crystal  symmetry  system  theory  remark  result
amorphous In-Zn oxide (In:Zn = 2:1)  -  O atom (bonded to 2 In and 2 Zn; 2.58 Å from the defect) at an O vacancy holding one H (charge -1; as H on metal; the missing O was bonded to 4 In; nearest metals In at 2.0 Å, In at 2.2 Å, In at 2.3 Å, In at 2.6 Å and Zn at 3.5 Å)  LAK on r²SCAN geometries  such values missed their lab check; a learned potential made the glass; it may ionize in a larger cell; metals trap two of the electrons, and in HSE06 such forms are almost never as stable as charge +1  C_Q(¹⁷O) 2.97 MHz
chlorine-passivated Si$_{0.5}$Ge$_{0.5}$(100)-2×1 surface (one Cl on each dimer atom)  -  F atom (bonded to Si of the surface) of reacted NF3 (split into FN (on Ge and Si), F (on Si) and F (on Ge)), adsorbed at an areal density of 0.82/nm²  HSE06 ΔSCF on r²SCAN+rVV10 geometries  not checked against measurements; one random arrangement of the alloy; other products may be lower  F 1s core-level shift (CLS) from the line of F bound to N in gas-phase NF$_3$ -3.37 eV
nickel monosilicide (NiSi)  Pnma  randomly distributed substitutional W on Ni sites, 3.1 defects per 100 lattice sites, i.e. 6% of the Ni sublattice  DFT-PBEsol  -  rms displacement u$_{rms}$ of atoms from their lattice sites 0.10 angstrom; largest principal strain against the perfect crystal at equal volume, in any cell, uncertain by up to 2 points 2.8 %
gaseous CoCp(CO)(SMe2)  -  name: carbonyl(cyclopentadienyl)(dimethyl sulfide)cobalt  G0W0@ωB97X-D3(BJ)//ωB97X-D3(BJ)  not checked against measurements; a ground state's spin is unsure  E$_B$ of occupied level 13 (numbered from the HOMO, degenerate levels grouped) 14.5 eV; E$_B$ of occupied level 14 (numbered from the HOMO, degenerate levels grouped) 14.6 eV; E$_B$ of occupied level 15 (numbered from the HOMO, degenerate levels grouped) 14.6 eV; E$_B$ of occupied level 16 (numbered from the HOMO, degenerate levels grouped) 15.1 eV; E$_B$ of occupied level 17 (numbered from the HOMO, degenerate levels grouped) 15.7 eV; E$_B$ of occupied level 18 (numbered from the HOMO, degenerate levels grouped) 15.9 eV
Zn segregant at the Ta-terminated Rh(111)/WC-type TaN(0001) coincidence interface  -  interfacial solute density of one atom per 1.00 nm², 16:13 surface cells in coincidence at 13.9°, TaN side strained by 1.5% and 1.5%  DFT-r2SCAN  this method missed its lab check; an idealized interface, with no sites tried inside the TaN; the host has moments that may be an artifact; the conductor would break within itself first  ΔW$_{sep}$ per solute atom (Rice-Wang), solute on the TaN fracture surface, negative for embrittlement 0.06 eV; change in Griffith work of interfacial separation due to the solute, per unit area, solute on the TaN free surface after cleavage 0.01 J/m2
the gas-phase ion-pair formation e⁻ + Mg(OH)(Me-amd) → Mg(Me-amd)⁺ + OH⁻ + e⁻  -  Me-amd: N,N'-dimethylacetamidinato  CCSD(T)//ωB97X-D3(BJ)  not checked against measurements  thermochemical threshold E$_{th}$(0 K) 8.98 eV
cubic Y2O3  Ia-3  Hf on Y's site next to a vacancy of Y, charge -2, on the Y site with 6 O at 2.28 Å and the Y site with 6 O at 2.25 to 2.33 Å  DFT-r2SCAN  -  Bader charge of one O atom 1.5 Å from the defect center -1.39 e; Bader charge of one O atom 1.6 Å from the defect center -1.37 e; O Bader charge averaged over 2 atoms located 2.9 Å from the center of the defect -1.44 e; Y Bader charge averaged over 2 atoms located 3.0 Å from the center of the defect 2.20 e; Bader charge of one O atom 3.0 Å from the defect center -1.42 e; Bader charge of one O atom 3.2 Å from the defect center -1.45 e
reaction Ni(iPr-dad)2* → Ni(CH3CH(CH3)NCHCHNC(CH3)CH3)(iPr-dad)* + H* on Al-terminated Ni2Al3(10-11)  -  iPr-dad: 1,4-diisopropyl-1,4-diazabutadiene  optB88-vdW//rev-vdW-DF2  the same calculation in rev-vdW-DF2 missed its lab check; a reactant or product has no intact minimum  activation energy from the adsorbed reactant 1.02 eV; transition-state energy referenced to the vapour-phase reactant -1.75 eV
clean (110)-oriented GaAs surface  -  reaction GaCl3(g) → GaCl2* + Cl* (dissociative adsorption; GaCl2 goes to the As atom and Cl to the Ga atom) at two bonded surface atoms (bare Ga and bare As), 1.35 nm² surface cell  r²SCAN+rVV10  -  transition-state interatomic distance of the Ga–As bond made in the reaction 2.35 angstrom; transition-state interatomic distance of the Cl–Ga bond made in the reaction 2.24 angstrom; R(Ga-Cl) in the transition-state geometry, bond broken 3.15 angstrom; minimum possible magnitude of the imaginary frequency at the saddle point 64 cm^-1
bare monoclinic ZrO2(-111)  -  reaction Ti(NMe2)4 → Ti(NMe2)3* + NMe2* (dissociative adsorption), 1.33 nm² cell  r²SCAN+rVV10  not checked against measurements  energy change on reactant adsorption (adsorbed minus separated) -3.03 eV; energy change on forming the product from the separated reactants -2.24 eV; E$_{product}$ − E$_{separated}$ reactants at the lowest-energy site found -3.58 eV
niobium trialuminide (NbAl$_3$)  I4/mmm  Zn on the Nb site, rich limits from the elemental reference phases or the onset of spontaneous vacancy formation, neglecting secondary compound phases  optB86b-vdW on r²SCAN geometries  not checked against measurements  defect formation energy of dissolved Zn, Nb-rich chemical potentials, bulk Zn reference 2.87 eV; defect formation energy of dissolved Zn, Al-rich chemical potentials, bulk Zn reference 1.19 eV
Ga vacancy near the interface between Al$_2$O$_3$ and As-terminated In$_{0.5}$Ga$_{0.5}$As(001)  -  d = 5.4 Å from interface 2 into In$_{0.5}$Ga$_{0.5}$As, bottom As-terminated (001) face of In$_{0.5}$Ga$_{0.5}$As facing Al$_2$O$_3$, 4-fold As coordination  HISS  one site in one model; the defect moves or rebonds away from this site; includes a wider rearrangement of the stack; not converged with the cell's size; the same calculation in HSE06 missed its lab check  defect transition level (+1/-1) above E$_V$ of In$_{0.5}$Ga$_{0.5}$As 0.58 eV
hafnium silicate (HfSiO$_4$)  I4$_1$/amd  N on the O site, total magnetic moment 1 μB for q = +4 and 2 μB for q = +3  HISS  it has rearranged away from the named sites; the same atoms are lower as another defect; one charge is never the lowest (negative U); the spin is unsure; this method missed its lab check  (3+/4+) defect level above the top of the valence band 3.41 eV; (3+/4+) defect level below the bottom of the conduction band 4.80 eV
a shorted capacitor of polar (Pca21) ZrO2 (001) between Mo(110) electrodes  -  8 cation planes thick, bcc Mo strained to fit the film, abrupt single-domain model, polarization counted from cubic fluorite, with 1/2 O removed and 1/2 F added for each outermost cation at its top interface, polarized away from the top interface  LDA on r²SCAN+rVV10 geometries  not checked against measurements; includes any change in the interface's reconstruction  energy change from the stoichiometric interface (relative to O2 and F2 at 0 K, uncorrected) 0.57 eV per O replaced
the aqueous cleavage of the In-O bond of InCl2(H2O)-OIn(OH)2(H2O) (a cluster model of In2O3) by HF2⁻  -  3 further explicit waters, etchant at 1 mol/L, a path on which the metal first binds the new group  ωB97M-V/SMD//B3LYP-D4  this method missed its lab check; includes the metal's uptake of water; the metal may hold too few waters; forms with a further bridge, which can be much lower, were left out  reactant complex (RC) electronic energy relative to infinitely separated reactants -150.2 kJ/mol; E$_{el}$(TS1, In-F formation) − E$_{el}$(separated reactants) -124.0 kJ/mol; electronic energy of INT1 (scissile bond intact, new group other than water bound to the metal) relative to the isolated reactants -165.2 kJ/mol; ΔE$_{el}$(TS2, In–F formation) vs. separated reactants -128.5 kJ/mol; ΔE$_{elec}$ (separated reactants → Int2, bond intact, new metal-bound group other than H2O) -172.5 kJ/mol; ΔE$_{elec}$ of the third TS (2 H transfers) relative to the isolated reactants -111.5 kJ/mol
Ru(CH2CHCHCH2)(PhEt) adsorbed on Ru(0001) precovered with 5.0 O per nm²  -  1.59 nm² cell, PhEt: ethylbenzene  rev-vdW-DF2  this method missed its lab check on clean surfaces; a pose with a barely broken bond is lower; an adsorbed state may be short-lived; a bond is so stretched that an adsorbate may be little more than its pieces  change in adsorbate binding energy from the clean surface (positive = weakened, negative = strengthened) 0.89 eV